Relaxed structures from a DFT study of the reaction CoCl2* → CoCl* + Cl* on Co/Si-terminated CoSi(100) precovered with 6.8 CH3 per nm²

They can include metastable forms and reference structures, such as a clean host or a free molecule. Learned potentials proposed many of the starting structures, and made any amorphous part.

A slab (C8Co48H24Si48), relaxed in rev-vdW-DF2 with the first 48 atoms held:
128
Lattice="12.4992 0 0 -3.1248 9.3744 0 0 0 25" pbc="T T F"
Co 0 2.219 6
Co 6.25 2.219 6
Co 3.125 5.344 6
Co 9.374 5.344 6
Co 0 8.469 6
Co 6.25 8.469 6
Si 0.983 0 6.055
Si 7.232 0 6.055
Si 4.107 3.125 6.055
Si 10.357 3.125 6.055
Si 0.983 6.25 6.055
Si 7.232 6.25 6.055
Si 4.687 0.58 6.874
Si 10.937 0.58 6.874
Co 2.468 1.562 6.929
Co 8.718 1.562 6.929
Si 1.562 3.704 6.874
Si 7.812 3.704 6.874
Co -0.657 4.687 6.929
Co 5.593 4.687 6.929
Si -1.562 6.829 6.874
Si 4.687 6.829 6.874
Co 2.468 7.812 6.929
Co 8.718 7.812 6.929
Co 4.687 2.468 8.21
Co 10.937 2.468 8.21
Co 1.562 5.593 8.21
Co 7.812 5.593 8.21
Co -1.562 8.718 8.21
Co 4.687 8.718 8.21
Si 0.58 1.562 8.264
Si 6.829 1.562 8.264
Si 3.704 4.687 8.264
Si 9.954 4.687 8.264
Si 0.58 7.812 8.264
Si 6.829 7.812 8.264
Co 5.344 0 9.139
Co 11.594 0 9.139
Si 3.125 0.983 9.084
Si 9.374 0.983 9.084
Co 2.219 3.125 9.139
Co 8.469 3.125 9.139
Si 0 4.107 9.084
Si 6.25 4.107 9.084
Co -0.906 6.25 9.139
Co 5.344 6.25 9.139
Si 3.125 7.232 9.084
Si 9.374 7.232 9.084
Co 0.022 2.238 10.415
Co 6.272 2.236 10.415
Co 3.137 5.358 10.42
Co 9.393 5.353 10.416
Co 0.026 8.466 10.425
Co 6.257 8.461 10.418
Si 0.995 -0.001 10.467
Si 4.108 3.135 10.483
Si 10.364 3.138 10.48
Si 0.98 6.238 10.513
Si 7.225 6.234 10.507
Si 4.097 9.349 10.504
Si 10.962 0.548 11.302
Si 4.715 0.552 11.309
Co 2.492 1.518 11.332
Co 8.726 1.515 11.288
Si 1.576 3.68 11.328
Si 7.827 3.674 11.311
Si -1.545 6.822 11.312
Si 4.692 6.809 11.326
Co 8.728 7.795 11.295
Co -0.655 4.671 11.383
Co 5.613 4.659 11.37
Co 2.491 7.766 11.379
Co 10.972 2.443 12.544
Co 4.726 2.464 12.533
Co 1.56 5.562 12.602
Co 7.867 5.553 12.608
Co 4.712 8.709 12.613
Co -1.518 8.756 12.557
Si 0.57 1.556 12.771
Si 6.835 1.568 12.812
Si 3.718 4.702 12.836
Si 0.62 7.791 12.838
Si 6.882 7.781 12.828
Si 10.008 4.655 12.858
Si 9.476 0.89 13.422
Co 2.271 3.04 13.393
Co 8.543 3.011 13.373
Co 5.435 6.195 13.441
Si 9.451 7.175 13.432
Co -0.935 6.251 13.503
Co 8.498 9.229 13.545
Co 2.284 9.287 13.47
Si 3.278 0.906 13.572
Si 0.123 4.03 13.711
Si 6.4 4.021 13.694
Si 3.228 7.114 13.779
C 2.608 1.662 15.214
H 2.244 2.757 15.168
C 5.755 6.812 15.316
C 5.567 0.301 15.422
C -1.17 6.85 15.402
H 6.826 6.709 15.544
H 5.442 7.84 15.549
H -1.101 7.939 15.539
C 8.421 9.366 15.54
H 1.757 1.111 15.635
H 5.374 1.354 15.644
C -0.313 3.728 15.555
C 6.341 3.735 15.593
C 2.693 6.618 15.557
H 6.589 0.055 15.748
H 2.918 5.55 15.703
H 1.614 6.773 15.675
H 11.167 0.979 15.84
H -0.149 2.667 15.789
H 11.142 3.982 15.784
H 3.428 1.71 15.943
H 6.829 2.785 15.851
H 5.187 6.116 15.95
H -0.3 6.368 15.874
H -2.077 6.491 15.917
H -3.052 9.237 15.917
H 5.307 3.72 15.976
H 7.789 8.597 16.002
H 1.728 9.057 15.985
H 6.885 4.556 16.079
H 0.352 4.334 16.191
H 3.216 7.21 16.32
